Simulation summary

| crystal | symmetry | case | theory | ionization potential [eV] |
|---|---|---|---|---|
| PbSnSTe | Cm | (010) surface, 4.3 Å film | DFT-PBEsol | 4.72 |